compound & symmetry & theory & remark & formation energy [eV per atom] & experiment \\
\hline
Mo$_{3}$NbW & Cmcm, orthorhombic & LDA & doubtful: it includes the strain energy of another functional's geometry & -0.07 & - \\
AlAuSSe & I2$_{1}$2$_{1}$2$_{1}$, orthorhombic & HSE06 & - & -0.64 & - \\
YAlO3 & P21/m & TPSS & doubtful: it includes the strain energy of another functional's geometry & -3.38 & YAlO3 (perovskite, Pnma): formation enthalpy -1813.4 kJ/mol (298 K) \\
CsSrI3 & Cmcm & PET-OMat-S (machine-learned potential) & - & -1.80 & - \\
Zr3SnH & Pm-3m & LDA & - & -0.59 & - \\
AuCl$_{2}$INaRb$_{3}$ & Pm, monoclinic & r2SCAN+D3(BJ)-ATM & - & -1.59 & - \\
Cs$_{2}$S$_{4}$SnTh & P2/m, monoclinic & r2SCAN+SOC & - & -1.57 & - \\
Ca4Zn4S5Se3 & P3m1 & PET-MAD-S 1.6 (machine-learned potential) & - & -1.42 & - \\
AlRbS$_{2}$ & C2/c, monoclinic & r2SCAN & - & -1.54 & - \\
AlCu$_{2}$S$_{4}$Tl & I$\bar{4}$, tetragonal & HSE06 & - & -0.64 & - \\
Fr6Te2SeS & P3 & r2SCAN & - & -1.14 & - \\
NiS$_{4}$Zr$_{2}$ & Cm, monoclinic & r2SCAN+rVV10 & - & -1.65 & - \\
AsBGaN & P$\bar{6}$m2, hexagonal & LDA & doubtful: it includes the strain energy of another functional's geometry & 0.06 & - \\
Co$_{6}$FeLa$_{3}$Ru$_{2}$ & C2/m, monoclinic & r2SCAN+rVV10 & - & 0.02 & - \\
Hf3C2F & P-3m1 & RPA@r2SCAN & - & -1.26 & - \\
Zr2P2O & C2/m & AM05 & - & -1.69 & - \\
Ba$_{3}$Ca$_{2}$S$_{6}$Sn & C2, monoclinic & HSE06 & doubtful: it includes the strain energy of another functional's geometry & -1.94 & - \\
AlPOTeSe2 & P1 & mBEEF & - & -0.89 & - \\
BeCd$_{5}$S$_{4}$Se$_{2}$ & Cm, monoclinic & r2SCAN & - & -0.80 & - \\
CuIn$_{3}$La & I4mm, tetragonal & MS-PBEl & doubtful: it includes the strain energy of another functional's geometry & -0.45 & - \\
AgCaIn$_{5}$ & P4/mmm, tetragonal & HSE06 & doubtful: it includes the strain energy of another functional's geometry & -0.21 & - \\
Al$_{4}$As$_{2}$InSb$_{3}$ & R3m, rhombohedral & HSE06 & - & -0.35 & - \\
Pt$_{2}$S$_{3}$Se$_{3}$Zr & Cm, monoclinic & HSE06+D3(BJ) & - & -0.83 & - \\
Sc6AsP2S3 & C2/m & r2SCAN & - & -1.96 & - \\